compound  symmetry  case  functional  remark  result
double perovskite Cs2NaBiCl6  -  Se(Cl) center, 1 in 18  DFT-HSE06  doubtful: the cell's symmetry or starting geometry may have kept it from a lower structure  calculated energy gap between occupied and unoccupied states 0.000 eV
InSiTe3  No. 162  Ta(In) center, 1 in 6  DFT (LDA)  -  calculated energy gap between occupied and unoccupied states 0.000 eV
TiPdSi  No. 62  Zn(Pd) center, 25% Zn  DFT-HSE06  -  calculated energy gap between occupied and unoccupied states 0.000 eV
In5GaAlP7  No. 160  V(P)^{0} center (site 7 of 7), 42-atom cell  DFT-HSE06  -  calculated energy gap between occupied and unoccupied states 0.000 eV; maximum site-projected spin moment 0.134 Bohr magnetons
Hf2Pt2S3Se5  P3m1  neutral Pt vacancy (next to 6 Se), 48-atom cell  r2SCAN+D3(BJ)  -  calculated energy gap between occupied and unoccupied states 0.152 eV
wurtzite SiC  -  Rh(Si) center, 1 in 36  TPSSh  -  calculated energy gap between occupied and unoccupied states 0.000 eV
Pb3SSeTe  No. 156  Pb(Te)^{0} center (site 1 of 2), 36-atom cell  DFT-PBEsol  -  calculated energy gap between occupied and unoccupied states 0.000 eV
tetragonal SrMoO4  -  H(O) center, 2.5% H  HISS  -  calculated energy gap between occupied and unoccupied states 3.145 eV; M_tot per cell 1 Bohr magnetons
orthorhombic LaGaO3  -  Cu(Ga) center, 1 in 8  PBE0  -  calculated energy gap between occupied and unoccupied states 3.345 eV; M_tot per cell 2 Bohr magnetons; maximum site-projected spin moment 1.100 Bohr magnetons
r-BN  No. 160  B(N)^{0} center, 64-atom cell  DD-r2SCANH  -  calculated energy gap between occupied and unoccupied states 3.565 eV
LiSr2CuO4  P4/mmm  neutral Cu vacancy, 32-atom cell  DFT-HSE06  -  calculated energy gap between occupied and unoccupied states 0.681 eV; M_tot per cell 3 Bohr magnetons; maximum site-projected spin moment 0.615 Bohr magnetons
AuPO4  No. 15  Se(O) center (site 2 of 2), 12.5% Se  DSH  -  calculated energy gap between occupied and unoccupied states 3.503 eV
GeBiSbTe4  No. 3  Bi(Te)^{0} center (next to 1 Bi, 1 Ge and 2 Sb), 28-atom cell  DFT-r2SCAN  -  calculated energy gap between occupied and unoccupied states 0.000 eV
AgCrTiS4  No. 24  Ta(Ti) center, 1 in 4  mBEEF  doubtful: the moment doesn't fit the electron count, so bands are partly filled on this k-mesh  calculated energy gap between occupied and unoccupied states 0.000 eV
Li2GeZrSe4  No. 10  -  vdW-DF3-opt2  -  calculated energy gap between occupied and unoccupied states 0.024 eV
MgO2  Pa-3  Pd substituting for Mg, 1 in 16  AM05  -  calculated energy gap between occupied and unoccupied states 0.843 eV
Ge3Si2  No. 44  P(Si) center (site 2 of 4), 1 in 20  GFN1-xTB (tight binding)  -  calculated energy gap between occupied and unoccupied states 0.000 eV
In7GaAs8  No. 119  P(As) center (next to 4 In), 1 in 16  DFT-PBEsol  -  calculated energy gap between occupied and unoccupied states 0.000 eV
Cd2Hg2SeTe3  No. 25  -  r2SCAN+D4  -  calculated energy gap between occupied and unoccupied states 0.186 eV
Cu2CdSnTe4  I-42m  -  DFT-HSE06  -  calculated energy gap between occupied and unoccupied states 0.686 eV
Sb3Te2S  No. 164  -  HSE06+D3(BJ)  -  calculated energy gap between occupied and unoccupied states 0.041 eV
TaVO5  No. 62  Ru(V) center, 1 in 4  GW (G₀W₀@r2SCAN)  -  calculated energy gap between occupied and unoccupied states 1.097 eV
TaNbO5  Cc  Re substituting for Ta, 1 in 4  AK13  -  calculated energy gap between occupied and unoccupied states 0.513 eV
CdHgZn5Te7  No. 160  V(Zn)^{0} center (site 1 of 5), 42-atom cell  DFT-r2SCAN  -  calculated energy gap between occupied and unoccupied states 0.000 eV